Computed values

SnF4(001), reaction Sn(THF)* + 4 F* → Sn vacancy + SnF4(THF)(g) at a top Sn atom (originally bonded to 6 F), 1.65 nm² surface cell; RPBE//r²SCAN+rVV10 (remark: not checked against measurements); desorption energy of the etching product 1.71 eV